Simulation summary

1. amorphous multicomponent oxide with In, Ga and Zn cations in a mole ratio of 3:2:1, Ga atom (bonded to 4 O; to 6 O without the defect; 2.55 Å from the defect) at an O vacancy (charge 0; the missing O was bonded to 1 In, 2 Ga and 1 Zn; nearest metals Ga at 1.8 Å, In at 1.8 Å, Zn at 2.5 Å, Ga at 2.5 Å and Ga at 3.5 Å): r2SCAN (remark: such values missed their lab check; a learned potential made the glass) quadrupole coupling C_Q of ⁷¹Ga -19.5 MHz, field-gradient asymmetry η 0.41